Simulation summary

Crystal  Space group  Case  Method  Result
CuAu-ordered In0.5Ga0.5P  P-4m2, No. 115  +1.2% biaxial strain in the (001) plane  GGA-PBEsol  hole effective mass (harmonic mean over directions) 0.158 mₑ; strain energy per atom 2.067 meV per atom; mean in-plane normal stress in the tension-positive convention 1.262 GPa
Pt2Mo-type VNi2  Immm  +1.2% biaxial strain in the (001) plane  DFT-LDA  DOS within ~0.2 eV of E_F 0.900 states/eV per atom; average electron speed at the Fermi level 3.390 10⁵ m/s
MoPt2S4Te2  C2/m, No. 12  -  r2SCAN meta-GGA  atomic volume 23.4 Å³/atom
H4PbAsCl3  R3  -  HSE06 hybrid DFT  calculated VBM–CBM gap 2.70 eV